r2SCAN+rVV10 gives W(110) in contact with ZrN(001) a work of interfacial separation per unit area of 3.39 J m⁻², a work of adhesion (capped at twice the metal surface energy) of 3.39 J m⁻², a contact angle of 98 degrees and an interface spacing of 2.36 Å.

r2SCAN with HSE06 band edges predicts that the HfIr3/Si(110) interface (remark: this method failed its lab check) has an n-SBH of 0.46 eV and a p-SBH of 0.66 eV.

r2SCAN+rVV10 with HSE06 band edges predicts that the AlInAs2(100) (P-4m2) [zincblende (110)]/BN(0001) (P6_3/mmc) heterointerface has a valence band step from BN to AlInAs2 of 1.47 eV and a conduction band step from BN to AlInAs2 of -2.65 eV.

r2SCAN+rVV10 with HSE06 band edges predicts that the Al2O3(100) (C2/m)/HfSe3(001) (P2_1/m) heterointerface has a valence band step from HfSe3 to Al2O3 of -2.17 eV and a conduction band step from HfSe3 to Al2O3 of 3.65 eV.

r2SCAN gives a crystalline W3Ti/amorphous ZrO2 stack, interfacial oxygen 2 nm⁻² (remark: a learned potential made the glass) a Φ_m of the separated electrode of 4.345 eV and an unrelaxed work of adhesion of 3.565 J m⁻².

r2SCAN+rVV10 predicts that In(101) on YTaO4(010) (M′-fergusonite structure) (remark: this method failed a lab check: a work of adhesion's change between two substrates) has a work of interfacial separation per unit area of 0.36 J m⁻², a work of adhesion (capped at twice the metal surface energy) of 0.36 J m⁻² and a contact angle of 108 degrees.

r2SCAN with hybrid band edges predicts that amorphous Si0.6Mg0.4O1.6 on GaN (remark: a learned potential made the glass; this method failed a lab check: barrier for electrons) has a conduction band offset (CBO, Si0.6Mg0.4O1.6 relative to GaN) of 3.614 eV.

dielectric-dependent PBE0 gives the 1L-WSe2–amorphous Si0.8Zn0.2O1.8 interface (remark: a learned potential made the glass; this method failed its lab check) a calculated electronic band gap of the insulating layer of 8.282 eV.